Calculated properties

| Formula | System | Theory | Remark | Activation barrier (from the adsorbed state) [eV] | Transition-state energy (relative to the separated reactants) [eV] | Reverse barrier (from an intermediate) [eV] | Overall barrier (largest rise from any state to a later one, desorption included) [eV] |
|---|---|---|---|---|---|---|---|
| hydroxylated monoclinic-phase HfO2 (-111), OH site density 2.3 per nm² terminal plus 2.3 per nm² bridging | reaction O-H* + Cu(hfac)2 → O-Cu(hfac)* + Hhfac (first ligand exchange), 1.31 nm² supercell | HSE06-D3(BJ)//r2SCAN+rVV10 | r2SCAN+rVV10 missed its lab check on barriers; a higher saddle may lie on the way; a lower path may exist | 1.12 | -1.38 | 0.36 | 2.11 |